DFT results

| Compound | System | Method | Remark | Preferred charge state for a Fermi level at the valence band top of amorphous Si3N4 [e] | Stable charge state at the CBM of amorphous Si3N4 [e] |
|---|---|---|---|---|---|
| N dangling bond (backed by two Si) near the interface of SiO2 on Si3N4 (model 2) | z = 5.1 Å into amorphous Si3N4, with z = 0 at interface 1 | HSE06 hybrid DFT | one site in one model; shallow levels aren't counted | 1 | -1 |